DFT-r2SCAN run on tetragonal CsAs4F13 in I-4 finished: shear modulus = 6.7 GPa, Young's modulus = 17.6 GPa, Poisson's ratio = 0.31, density = 3.70 g/cm^3, bulk modulus (K) = 15.2 GPa, universal elastic anisotropy index = 0.63